Computed values

With r2SCAN+rVV10, we obtain for ordered In0.4Al0.6As0.8Sb0.2 in Cm a calculated gap between filled and empty levels of 0.000 eV.

With r2SCAN, we obtain for a neutral Si-on-Ti antisite in TiPtSi in Pnma (24-atom cell) a calculated gap between filled and empty levels of 0.000 eV.

With HSE06@PBE, we obtain for C replacing N (site 1 of 2) in phenacite-type Ge3N4 (substituted fraction x = 1/16) a calculated gap between filled and empty levels of 2.041 eV, a net spin moment of the cell of 1 μB and a largest spin moment on one atom of 0.245 μB.

Calculations on a neutral Si monovacancy (site 5 of 6) in ordered Sn0.0625Ge0.5625Si0.375 in P3m1 (supercell size: 48 atoms) with GFN1-xTB (tight binding) yield a calculated gap between filled and empty levels of 0.000 eV.

Calculations on Bi replacing Se in Mg2HgS2Se in P3m1 (substituted fraction x = 1/4) with RPBE (remark: doubtful: the moment doesn't fit the electron count, so bands are partly filled on this k-mesh) yield a calculated gap between filled and empty levels of 0.000 eV.

With r2SCAN, we obtain for Pb replacing Cu in MgCuP (magnesium copper phosphide) in Pnma (substituted fraction x = 1/8) a calculated gap between filled and empty levels of 0.000 eV.

Calculations on a neutral W vacancy (next to 3 S and 3 Se) in W2SSe3 in P3m1 (24-atom cell) with PBE yield a calculated gap between filled and empty levels of 0.000 eV.

Calculations on Si replacing P (site 1 of 5) in ordered Ga0.8Al0.2P in R3m (with 20% silicon) with PBEsol yield a calculated gap between filled and empty levels of 0.000 eV.

With LDA, we obtain for P replacing Se in ordered W0.5Mo0.5SeTe in P-6m2 (substituted fraction x = 1/8) a calculated gap between filled and empty levels of 0.000 eV.

With HSE06@PBE, we obtain for a neutral Te vacancy (next to 3 Ge and 3 Y) in Ge2Y2Te5 in P-3m1 (36-atom cell) a calculated gap between filled and empty levels of 1.068 eV.

Calculations on a neutral Ge self-interstitial in Ge (supercell size: 32 atoms) with SCAN (remark: doubtful: the moment doesn't fit the electron count, so bands are partly filled on this k-mesh) yield a calculated gap between filled and empty levels of 0.000 eV.

With LDA, we obtain for Bi replacing W in ordered W0.5Mo0.5Se2 in P-3m1 (with 25% bismuth) a calculated gap between filled and empty levels of 0.000 eV.

Calculations on In4AsN3 in P-43m with r2SCAN+rVV10 yield a calculated gap between filled and empty levels of 0.000 eV.

With HSE06, we obtain for a neutral Sn antisite on the Se site in a sheet of SnSe2 (tin selenide) (in-plane strain ε_xx = ε_yy = +1.5%, 36 atoms per cell) a calculated gap between filled and empty levels of 0.751 eV.

With PBE, we obtain for MgCd2Zn2O5 in R3m a calculated gap between filled and empty levels of 0.077 eV.

With r2SCAN, we obtain for O replacing N (site 2 of 5) in ordered In0.4Ga0.6N in R3m (with 20% oxygen) a calculated gap between filled and empty levels of 0.000 eV.

With LDA, we obtain for a neutral P monovacancy in In2GaPAs2 in P3m1 (supercell size: 24 atoms) a calculated gap between filled and empty levels of 0.000 eV.

With PBE, we obtain for Sn replacing Ga in ordered CuIn0.5Ga0.5O2 in P-3m1 (substituted fraction x = 1/4) a calculated gap between filled and empty levels of 0.000 eV.

With r2SCAN+rVV10, we obtain for Bi replacing Mo in alpha-MoTe2 (substituted fraction x = 1/8) a calculated gap between filled and empty levels of 0.000 eV.

With r2SCAN, we obtain for a neutral Ge antisite on the Si site (site 4 of 7) in ordered Sn0.2Ge0.1Si0.7 in Imm2 (supercell size: 30 atoms) a calculated gap between filled and empty levels of 0.073 eV.

Calculations on F substituting for O in NaO4I in C2/c (1 in 16) with r2SCAN yield a calculated gap between filled and empty levels of 0.759 eV.

With HSE06@PBE, we obtain for a neutral Si monovacancy in ordered Ge0.5Si0.5O2 in C222_1 (supercell size: 24 atoms) a calculated gap between filled and empty levels of 2.830 eV, a net spin moment of the cell of 4 μB and a largest spin moment on one atom of 0.597 μB.

With GFN1-xTB (tight binding), we obtain for Cl replacing S in PtS (platinum sulfide) in P4_2/mmc (-0.75% biaxial strain in the (001) plane, 1/16 doping) a calculated gap between filled and empty levels of 0.000 eV.

With PBEsol, we obtain for Si replacing N (next to 3 Ge and 1 Sn) in SnGe2N4 in Imma (substituted fraction x = 1/16) a calculated gap between filled and empty levels of 0.000 eV.

With PBEsol+D3(BJ), we obtain for In5PAs4 in I-4 a calculated gap between filled and empty levels of 0.000 eV.

Calculations on N replacing S (site 3 of 3) in Al2S3 (aluminum sulfide) in Cc (substituted fraction x = 1/18) with HSE06 yield a calculated gap between filled and empty levels of 1.861 eV, a net spin moment of the cell of 1 μB and a largest spin moment on one atom of 0.567 μB.

With r2SCAN, we obtain for NbP2 (niobium phosphide) in C2/m a calculated gap between filled and empty levels of 0.000 eV.

Calculations on a neutral S antisite on the Mo site in ordered W0.5Mo0.5SSe in P-6m2 (supercell size: 24 atoms) with PBE0 (remark: doubtful: the step to a band edge, which was taken from another method's bands, may not hold here) yield a calculated gap between filled and empty levels of 0.000 eV.

Calculations on ordered Sb2Se0.5Te2.5 in C2/m with HSE06@PBE yield a calculated gap between filled and empty levels of 0.000 eV.

With PBEsol, we obtain for Cd2SnS3 in P-3m1 a calculated gap between filled and empty levels of 0.000 eV.

Calculations on CrTaO4 (chromium tantalum oxide) in Cmmm with PBE yield a calculated gap between filled and empty levels of 0.000 eV.

Calculations on a neutral O monovacancy in ThOSe in P4/nmm (supercell size: 24 atoms) with PBE0 yield a calculated gap between filled and empty levels of 1.697 eV.